Crystal; Symmetry; System; Functional; Result
Ca1 Fe2 O4 Sr1; I-42m; start: r²SCAN; G₀W₀@r2SCAN; "G0W0 quasiparticle band gap (r2SCAN starting point) 1.48 eV; G0W0/r2SCAN lowest spin-allowed direct bandgap 1.73 eV; exchange splitting of the conduction band minimum from G0W0 on top of r2SCAN 0.00 eV; energy separation between the spin-up and spin-down valence band maxima in single-shot GW starting from r2SCAN 0.00 eV"
Cd1 Cs4 P2; R-3m; -; r2SCAN+rVV10; volume per atom 44.2 A^3/atom
delta-Pd2Al3; P-3m1; -; r²SCAN; formation energy from the elements -0.80 eV/atom
Sc6Co6Ni16Al; Fm-3m; -; r²SCAN; "mass density 7.04 g/cm^3; energy relative to competing phases 28 meV per atom; cohesive energy of the solid 4.84 eV/atom; electronic density of states at the Fermi level N(E_F) 0.49 per eV per atom"
KBaMo2O6; F-43m; -; PBE+U; mass density 5.75 g/cm^3
Ag1 Cl6 Mo1 Pd1; C2/m; -; r2SCAN+U+rVV10; formation energy from the elements -0.89 eV/atom
Cl6 Cs2 Li1 Mo1; R-3; u: 5.0, double counting: following, kelvin: 600; PBEsol+DMFT at 600 K with U = 5 eV, paramagnetic; "band gap of the paramagnetic state from DMFT 0.4 eV; largest long-lived local moment along one axis in paramagnetic DMFT 2.7 Bohr magnetons; largest equal-time local moment ⟨m_z²⟩^(1/2) from dynamical mean-field theory (DMFT) 2.93 Bohr magnetons"
Al1 Nb1 Ni6; P4/mmm; -; r²SCAN; total magnetic moment per atom 0.00 Bohr magnetons per atom
Be5 Zn1 Zr3; P-62m; -; r²SCAN; formation energy from the elements -0.21 eV/atom
Li3FeN2; Cm; -; r²SCAN; "mass density 3.19 g/cm^3; cohesive energy of the solid 3.71 eV/atom"
Ba3 Bi2 O9 Te1; P-3; -; r²SCAN; formation energy from the elements -2.07 eV/atom
I1 N1 Th1; P4/nmm; -; r2SCAN+D4; formation energy from the elements -2.07 eV/atom